1. a-SiO2 with OH coverage of 4.1 nm⁻², O atom (in a molecule with no bond to the surface; bonded to C; accepting 2 H bonds from O) of intact adsorbed hexafluoroacetylacetone (enol), coverage 0.69 × 10¹⁴ cm⁻²: r²SCAN ΔSCF on r²SCAN+rVV10 geometries (remark: not checked against measurements; one small patch, and a learned potential made the glass; the surface is metastable, as it has a lower form) core-level O 1s binding-energy shift (relative to O bonded to C in gaseous Hhfac) -0.45 eV, initial-state part of the O 1s shift (relative to O bonded to C in gaseous Hhfac) 0.35 eV, final-state (screening) part of the O 1s shift (relative to O bonded to C in gaseous Hhfac) -0.80 eV
2. bare TiSi2 (001) substrate (C54 phase), O atom (in OH; bonded to H, and to Si and Ti of the surface; donating an H bond to O) of reacted H2O2 (split into OH (on Ti) and OH (on Si and Ti)), coverage 0.64 × 10¹⁴ cm⁻²: r²SCAN ΔSCF on r²SCAN+rVV10 geometries (remark: not checked against measurements; the thin slab distorts; the surface is metastable, as it has a lower form; other products may be lower) ΔBE(O 1s) vs. O bonded to H and O in H2O2(g), adsorbate-free work function added -4.80 eV, initial-state part of the O 1s shift (relative to O bonded to H and O in gaseous H2O2, after adding the adsorbate-free surface's work function) -0.84 eV, final-state (screening) part of the O 1s shift (relative to O bonded to H and O in gaseous H2O2, after adding the adsorbate-free surface's work function) -3.96 eV
3. amorphous InGaZnO4 (cooled at 270 K/ps), O atom (of a hydroxyl; neighbours Ga at 2.01 Å (which has 4 O), Zn at 2.09 Å (5 O), In at 2.23 Å (5 O); H at 0.975 Å; 0.98 Å from the defect) at an O vacancy holding two H (charge +2; as one H on metal and a hydroxyl; the missing O was bonded to 2 In, 1 Ga and 1 Zn; nearest metals Ga at 1.7 Å, Zn at 2.2 Å, In at 2.3 Å, In at 2.3 Å and In at 3.7 Å): HSE06 ΔSCF on r²SCAN geometries (remark: a learned potential made the glass; without the cell's charged background, about 0.2 eV higher per unit of positive charge) ΔBE(O 1s) relative to the O mean in the defect-free film 1.68 eV
4. HfO2/SiO2 on Si(001), O atom (bonded to 2 Si at 1.59 to 1.67 Å with an angle of 139°; 3.5 Å from the defect's centre; 0.8 Å into the amorphous SiO2 from the Si/SiO2 interface at the channel's lower face) at a Si dangling bond (backed by three Si) (charge -1; 0.4 Å into the Si from the Si/SiO2 interface at the channel's lower face) in a stack: r²SCAN ΔSCF on HSE06 geometries (remark: atoms' shifts narrowly missed their lab check; one small model of the interface) O 1s core-electron binding energy (CEBE) minus its mean inside the amorphous SiO2 on the channel's top face without the defect -1.23 eV
5. monoclinic HfO2 in P21/c, Sn on Hf's site next to interstitial O, charge -2, atom: O with 3 Hf at 2.06 to 2.19 Å and 5 O at 2.36 to 2.60 Å, part of the defect: PBEsol ΔSCF on r²SCAN geometries (remark: such values missed their lab check) O 1s core-level binding energy shift relative to the average over O sites in the perfect crystal -1.37 eV
6. orthorhombic Hf0.5Zr0.5O2(100) on amorphous SiO2, O atom (bonded to 2 Si at 1.62 to 1.63 Å with an angle of 143°; 5.2 Å from the defect's centre; 4.5 Å into the amorphous SiO2 from the interface) at an O vacancy (charge 0; 4.6 Å into the amorphous SiO2 from the interface) in a stack: r²SCAN ΔSCF on HSE06 geometries (remark: atoms' shifts narrowly missed their lab check; one small model of the interface; the alloy is an ordered stand-in; includes this model's interface dipole) core-level O 1s binding-energy shift (relative to the mean line inside the orthorhombic Hf0.5Zr0.5O2 without the defect) 1.77 eV
7. a-InGaZnO (In:Ga:Zn = 1:1:4), O atom (neighbours Zn at 1.95 Å (which has 4 O), Zn at 1.97 Å (3 O), Zn at 2.00 Å (4 O), In at 2.30 Å (5 O); 1.88 Å from the defect) at an O vacancy (charge +2; the missing O was bonded to 1 In and 3 Zn; nearest metals In at 2.0 Å, Zn at 2.4 Å, Zn at 2.4 Å, Zn at 2.5 Å and Zn at 3.1 Å): HSE06 ΔSCF on r²SCAN geometries (remark: not checked against measurements; a learned potential made the glass; without the cell's charged background, about 0.2 eV higher per unit of positive charge) ΔBE(O 1s) relative to the O mean in the defect-free film 0.62 eV
8. monoclinic zirconia in P21/c, Al on the Zr site (AlZr), charge -1, atom: O with 1 Al at 2.04 Å and 3 Zr at 2.14 to 2.29 Å, 2.0 Å from the defect: PBEsol ΔSCF on r²SCAN geometries (remark: such values missed their lab check) O 1s core-level shift relative to the same site in the perfect crystal -0.42 eV, O 1s core-level binding energy shift relative to the average over O sites in the perfect crystal -0.20 eV